Mo3Te2Se4 [P3m1, no. 156] by r²SCAN+rVV10 -> average electron effective mass 0.75 m₀
C10H9BrRu [P2_1/m, no. 11] by r²SCAN+rVV10 -> mean atoms-in-molecules (AIM) basin volume for Ru 17.9 Å^3, mean atoms-in-molecules (AIM) basin volume for C 10.5 Å^3, mean atoms-in-molecules (AIM) basin volume for H 6.1 Å^3, mean atoms-in-molecules (AIM) basin volume for Br 35.0 Å^3